Hg2Zn4S3Te3 (No. 156) | PET-OMAD-S (machine-learned potential) | G_VRH: 18.28 GPa | polycrystalline Young's modulus (Hill): 49.21 GPa | c11: 77.68 GPa | c12: 39.97 GPa | c13: 35.79 GPa | c33: 104.7 GPa